Computed values

With transition-state theory on optB88-vdW//r2SCAN+rVV10 (no better than guessing on published processes), we obtain for the initial uptake of tetrakis(ethylmethylamido)hafnium with no inhibitor on bare WC(0001), ending in W versus amorphous SiO2 with 4.1 OH per nm² (precursor gas at 10 Pa) (remark: r2SCAN+rVV10 missed its lab check on sticking probabilities; first steps on ideal surfaces, not a film's selectivity; one patch of a glass that a learned potential made; the slab has a lower form; this approach missed its lab check on selectivity; uptake on SiO2 may be too high; uptake on WC(0001) may be too high) an orders of magnitude in uptake-rate ratio, WC(0001) over SiO2, at 150 °C of 0.0, an orders of magnitude in uptake-rate ratio, WC(0001) over SiO2, at 250 °C of 0.0 and an orders of magnitude in uptake-rate ratio, WC(0001) over SiO2, at 350 °C of 0.0.